DFT results

- Ta3Nb4CN6 in P3m1: DFT (LDA) density of states within about 0.4 eV of the Fermi level 0.271 states/eV per atom
- hcp Ag in P63/mmc, Mn substituting for Ag, 1 in 36: GAM density of states within about 0.4 eV of the Fermi level 0.278 states/eV per atom, spin polarisation near the Fermi level -5.62 %, largest spin moment on one atom 4.267 μB
- wurtzite manganese selenide, (10-10) slab, 14.3 Å thick layer: DFT-r2SCAN (remark: not the ground state) net magnetic moment 2.50 μB per atom
- V4Ru4Ni5 in I4/m, (100) slab, 13.8 Å thick layer: r2SCAN+rVV10 surface energy 3.35 J/m²
- L12 TiPt3, Zr-for-Ti substitution (Zr(Ti)), on 1 of 8 sublattice sites: DFT-r2SCAN density of states within about 0.4 eV of the Fermi level 0.578 states/eV per atom
- RuWNiCuAl4 in Fmm2: DFT-r2SCAN formation energy -0.39 eV per atom
- K4CdBi2 in R-3m, (11-20) surface, 6.1 Å film: DFT-HSE06 electron affinity 1.91 eV
- CaMgSb2 in Pmmn, (100) slab, 10.9 Å thick layer: r2SCAN+D3(BJ) (remark: doubtful: it includes the strain energy of another functional's geometry) surface energy 0.94 J/m²
- L21 MnCu2Al, (110) slab, 8.3 Å thick layer: optB86b-vdW (remark: doubtful) spin polarisation near the Fermi level -20.98 %
- Pt5Cu2Ga in Pbam, (100) surface, 5.4 Å film: BEEF-vdW work function 5.26 eV
- CaPb4Te4Se in I4/m: DFT-HSE06 calculated band gap 1.58 eV
- ordered YSc1.5Al0.5N3 in C2, Zr-for-Sc substitution (Zr(Sc)) (site 2 of 3), on 1 of 12 sublattice sites: DFT-r2SCAN substitution energy 0.02 eV